PBEsol gives tantalum vanadium carbide (Ta3V3C) (Fd-3m, No. 227) a bulk modulus of 235 GPa.